## Fe2RhCo (P4/mmm), +3.38% shear strain between [100] and [001]
vdW-DF-C09 results
net magnetization: 2.1 μB per atom

## NiBr$_3$ (R$\bar{3}$, rhombohedral)
HSEsol results
net magnetization: 0.2 μB per atom

## Cs$_2$RbFeF$_6$ (Fm$\bar{3}$m, cubic)
PBE+U results
net magnetization: 0.5 μB per atom

## LiNi$_2$PbF$_9$ (C2/c, monoclinic)
r²SCAN results
net magnetization: 0.2 μB per atom

## MnZnPI (P3m1, trigonal)
GGA-PBEsol results
remark: not the ground state
net magnetization: 1.2 μB per atom

## PtCoNi$_2$B$_2$ (Fmm2, orthorhombic)
rVV10 results
net magnetization: 0.2 μB per atom

## CrFePtAu (Pmm2)
rSCAN results
net magnetization: 0.0 μB per atom

## FePtPdNi (Pmm2, orthorhombic), biaxially strained by +3.6% in the (001) plane
GGA-PBE results
net magnetization: 1.1 μB per atom